Computed values

ordered Ge0.5Si0.5O2 in I4_1md, #109, biaxially strained by +0.5% in the (001) plane; CHGNet 0.3.0 (machine-learned potential); V/N 8.9 Å³/atom
NaCrP2S7 in C2, #5, biaxially strained by -1.2% in the (001) plane; GGA-PBE; V/N 24.5 Å³/atom
LuLaIr6B4 in P6/mmm, #191, under uniaxial strain of -3% in the [0001] direction; GGA-PBE; V/N 13.7 Å³/atom
SrNiGa3 in Cmcm, #63; GGA-PBE; largest local spin magnetic moment μ_spin 0.000 μB
LiGaGe in P6_3mc, #186, biaxially strained by +1% in the (0001) plane; AM05; energy relative to the unstrained structure 1.992 meV atom⁻¹; direction-averaged in-plane stress σip (positive for tension) 1.581 GPa
CaHgGeSe3 in P-6, #174; GGA-PBE (remark: without LO-TO splitting); ω_max(Γ) 297 cm-1
ordered Ga0.375Al0.625As in P3m1, #156, biaxially strained by -2.4% in the (11-20) plane; GGA-PBE; V/N 23.0 Å³/atom
MoReSe4, 2D form; DFT-LDA; workfunction 4.58 eV